First-principles data

glassy InGaZnO₄, In atom (bonded to 6 O; 3.39 Å from the defect) at interstitial H (charge -1; as a hydroxyl; nearest metals Zn at 2.3 Å, Zn at 2.5 Å, Zn at 2.6 Å, In at 2.7 Å and Ga at 3.3 Å); r²SCAN (remark: not checked against measurements; a learned potential made the glass; it may ionize in a larger cell; metals trap two of the electrons, and in HSE06 such forms are almost never as stable as charge +1; without the cell's charged background, about 0.2 eV higher per unit of positive charge; with the core hole its sign may differ); initial-state In 1s core-level shift (CLS) from the mean In binding energy in the defect-free film: -0.17 eV; change in the atom's initial-state In 1s binding energy on introducing the defect: 0.02 eV